{"formula": "W3MoS4Se4", "sg": "Pmm2, orthorhombic", "case": "-1% biaxial strain in the (010) plane", "xc": "PET-OMat-S+D3(BJ) (machine-learned potential)", "energy relative to the unstrained cell [meV/atom]": 2.831, "mean in-plane stress, positive in tension [GPa]": -2.488}
{"formula": "ScPb2NbO6", "sg": "Amm2, orthorhombic", "case": "+1% biaxial strain in the (100) plane", "xc": "PBE", "energy relative to the unstrained cell [meV/atom]": 0.859, "mean in-plane stress, positive in tension [GPa]": 1.196}
{"formula": "AlBN2", "sg": "R3m", "case": "+1% uniaxial strain along [0001], other dimensions held", "xc": "PET-MAD-S 1.6+D3(BJ) (machine-learned potential)", "energy relative to the unstrained cell [meV/atom]": 1.812, "uniaxial stress, positive in tension [GPa]": 7.138}
{"formula": "layered Li2MnO3", "sg": "C2/m", "case": "-3% biaxial strain in the (001) plane", "xc": "MACE-MPA-0 (machine-learned potential)", "energy relative to the unstrained cell [meV/atom]": 17.74, "mean in-plane stress, positive in tension [GPa]": -11.52}
{"formula": "Al2S3", "sg": "R-3c", "case": "+1.5% biaxial strain in the (0001) plane", "xc": "PBEsol", "energy relative to the unstrained cell [meV/atom]": 4.813, "mean in-plane stress, positive in tension [GPa]": 3.071}
{"formula": "trigonal Te", "sg": "P3121, trigonal", "case": "+2.4% biaxial strain in the (0001) plane", "xc": "PET-OMAD-S+D3(BJ) (machine-learned potential)", "remark": "doubtful: it relaxed to a cell whose proportions differ from the given one's by over 8%", "energy relative to the unstrained cell [meV/atom]": -0.130, "mean in-plane stress, positive in tension [GPa]": -0.056}
{"formula": "rhombohedral BaTiO3", "case": "-0.8% uniaxial strain along [0001]", "xc": "rigid-ion Morse (force field)", "remark": "doubtful", "energy relative to the unstrained cell [meV/atom]": 0.817, "uniaxial stress, positive in tension [GPa]": -2.526}
{"formula": "NaNbO3", "sg": "R3m", "case": "+0.75% biaxial strain in the (0001) plane", "xc": "PBE+D3(BJ)-ATM+SOC", "energy relative to the unstrained cell [meV/atom]": 1.158, "mean in-plane stress, positive in tension [GPa]": 1.942}